fluorinated (-111) surface of monoclinic HfO2, carrying 18.3 F per nm², after 4.6 exchanges per nm², each of an O for 2 F, one impact of a neutral 50 eV Ar atom, 0 K slab, normal-incidence trajectory whose line lies 0.85 Å from F 2.1 Å under the top and 1.61 Å from Hf 2.9 Å under the top, taken at the projectile's force maximum / PBEsol on r²SCAN geometries (remark: not checked against measurements; one trajectory, not a mean) / system potential energy measured from that of the unperturbed target and the free projectile: 11.77 eV
reconstructed F-terminated amorphous Al2O3, one impact of a neutral 50 eV Ar atom, impact along the surface normal, aimed at 0.1 Å from the centre of the broadest gap between the top-lying atoms, b = 0.39 Å relative to Al 1.4 Å below the top and b = 1.55 Å relative to O 0.9 Å below the top, slab at 0 K, at the peak of the force on the projectile / r2SCAN meta-GGA (remark: not checked against measurements; one trajectory, not a mean; a learned potential made the glass) / system potential energy measured from that of the unperturbed target and the free projectile: 25.35 eV
Si3N4(0001) (β phase, OH coverage: 6.0 nm⁻², NH coverage: 6.0 nm⁻²), one impact of a neutral 25 eV Ar atom, incident along the normal, on a line that passes 1.51 Å from H 1.1 Å above the top and 0.44 Å from H 0.5 Å above the top, slab at 0 K, at the moment of the greatest force on the projectile / HSE06 on r²SCAN geometries (remark: not checked against measurements; one trajectory, not a mean) / system potential energy measured from that of the unperturbed target and the free projectile: 9.90 eV
monolayer hexagonal BN (h-BN), freestanding, one impact of a neutral 5 eV Cl atom, incident along the normal, aimed at a point 0.1 Å from the highest B atom, on a line that passes 0.10 Å from B at the top and 1.38 Å from N at the top, slab at 0 K, at the moment of the greatest force on the projectile / PBEsol on r²SCAN geometries (remark: not checked against measurements; one trajectory, not a mean) / system potential energy measured from that of the unperturbed target and the free projectile: 2.41 eV